When Be on Ga's site in ZnInGaO4 in R3m (ordered model, charge -1, no free-carrier scattering, 1e20 defects/cm³) is calculated with PBEsol (partly with r2SCAN force constants) + T-matrix and Boltzmann transport (remark: the same calculation in r2SCAN missed its lab check on dopants that give free carriers; the real, disordered material conducts heat much less well), the average defect scattering rate of 0.5 THz phonons from mass contrast alone is 0.0046 ns⁻¹, the average defect scattering rate of 1 THz phonons from mass contrast alone is 0.068 ns⁻¹, the average defect scattering rate of 1.5 THz phonons from mass contrast alone is 0.33 ns⁻¹, the average defect scattering rate of 2 THz phonons from mass contrast alone is 0.90 ns⁻¹, the average defect scattering rate of 3 THz phonons from mass contrast alone is 1.9 ns⁻¹ and the average defect scattering rate of 4 THz phonons from mass contrast alone is 5.9 ns⁻¹.

We ran r2SCAN+rVV10 on the reaction Si-H + H2O → Si-OH + H2 of one molecule with one Si-H bond in amorphous Si40C44H60 (SiC:H, [H] = 42 at.%) (at one 1.49 Å bond picked for a low transition state, with the attacked Si bonded to H at 1.49, C at 1.86, C at 1.90 and C at 1.92 Å, and the leaving H to 1 Si) (remark: this method missed its lab check on reaction energies; the glass is a bond-switching model) and found that its ΔG_r (byproduct removed to the gas phase, T = 25 °C, p_i = 1 bar for every gas) is -1.04 eV, its ΔG_r (byproduct removed to the gas phase, T = 400 °C, p_i = 1 bar for every gas) is -0.94 eV and its ΔG_r (byproduct removed to the gas phase, T = 900 °C, p_i = 1 bar for every gas) is -0.86 eV.